compound	case	method	remark	result
amorphous InGaZnO4 of low density (5.24 g/cm³)	Zn atom (bonded to 4 O; 2.65 Å from the defect) at interstitial H (charge -1; as a hydroxyl; nearest metals Zn at 2.5 Å, In at 2.5 Å, In at 2.6 Å, Zn at 2.6 Å and In at 3.6 Å)	HSE06 on r²SCAN geometries	such values missed their lab check; a learned potential made the glass; metals trap two of the electrons, and in HSE06 such forms are almost never as stable as charge +1; includes a lasting rearrangement of the glass	⁶⁷Zn quadrupole coupling C_Q (eQV_zz/h) 25.7 MHz
amorphous oxide with a metal composition of In:Ga:Zn = 4:2:3	Zn atom (bonded to 4 O; 2.71 Å from the defect) at an O vacancy holding one H (charge +1; as H on metal; the missing O was bonded to 2 In and 2 Ga; nearest metals Ga at 1.8 Å, Ga at 2.1 Å, In at 2.5 Å, In at 2.5 Å and Zn at 3.2 Å)	HSE06 on r²SCAN geometries	such values missed their lab check; a learned potential made the glass; the sign means little, as η is near 1	⁶⁷Zn quadrupole coupling C_Q (eQV_zz/h) -22.2 MHz
amorphous oxide with a metal composition of In:Ga:Zn = 2:1:1	Zn atom (bonded to 4 O at 1.89 to 2.07 Å), no defects, quench #2	r²SCAN with semicore states	such values missed their lab check; a learned potential made the glass	⁶⁷Zn quadrupole coupling C_Q (eQV_zz/h) -14.9 MHz
amorphous In-Ga-Zn oxide (In:Ga:Zn = 3:1:2)	Zn atom (bonded to 4 O; 3.45 Å from the defect) at an O vacancy (charge +2; the missing O was bonded to 2 In and 2 Zn; nearest metals Zn at 2.1 Å, In at 2.4 Å, In at 2.5 Å, Zn at 2.5 Å and In at 3.2 Å)	HSE06 on r²SCAN geometries	such values missed their lab check; a learned potential made the glass	⁶⁷Zn quadrupole coupling C_Q (eQV_zz/h) 23.0 MHz
amorphous oxide with a metal composition of In:Ga:Zn = 1:2:1	Zn atom (bonded to 4 O at 1.89 to 2.09 Å), no defects, quench #3	DFT-r2SCAN	such values missed their lab check; a learned potential made the glass	⁶⁷Zn quadrupole coupling C_Q (eQV_zz/h) -19.3 MHz; EFG asymmetry parameter η 0.79
amorphous indium zinc oxide with an atomic In:Zn ratio of 1:5	Zn atom (bonded to 4 O; 3.51 Å from the defect) at an O vacancy holding one H (charge -1; as H on metal; the missing O was bonded to 4 Zn; nearest metals Zn at 1.8 Å, Zn at 1.9 Å, Zn at 2.2 Å, Zn at 2.8 Å and Zn at 3.4 Å)	HSE06 on r²SCAN geometries	such values missed their lab check; a learned potential made the glass; it may ionize in a larger cell; metals trap two of the electrons, and in HSE06 such forms are almost never as stable as charge +1	⁶⁷Zn quadrupole coupling C_Q (eQV_zz/h) 15.5 MHz
amorphous Ga-Zn oxide (Ga:Zn = 1:1)	Zn atom (bonded to 4 O; 1.83 Å from the defect) at an O vacancy (charge 0; the missing O was bonded to 1 Ga and 3 Zn; nearest metals Ga at 1.6 Å, Zn at 1.8 Å, Zn at 2.5 Å, Zn at 2.7 Å and Ga at 3.6 Å)	LAK on r²SCAN geometries	such values missed their lab check; a learned potential made the glass	⁶⁷Zn quadrupole coupling C_Q (eQV_zz/h) 20.3 MHz
amorphous oxide with a metal composition of In:Ga:Zn = 1:3:6	Zn atom (bonded to 4 O; to 5 O without the defect; 3.96 Å from the defect) at an O vacancy holding two H (charge 0; as two H on metals; the missing O was bonded to 1 In, 1 Ga and 2 Zn; nearest metals Ga at 1.8 Å, Zn at 1.8 Å, Zn at 2.5 Å, In at 2.9 Å and Zn at 3.5 Å)	HSE06 on r²SCAN geometries	such values missed their lab check; a learned potential made the glass; includes a lasting rearrangement of the glass	⁶⁷Zn quadrupole coupling C_Q (eQV_zz/h) 20.1 MHz